crystal  theory  work of separation (WoS) [J/m^2]  shortest interfacial contact distance [Å]  contact potential difference [eV]
I4/mcm CuAl2(110) on P42/mnm MoO2(100)  r2SCAN+rVV10  2.32  1.79  -1.77
Cu(100) covered by ErMg(100)  r2SCAN+rVV10  2.86  2.58  -1.48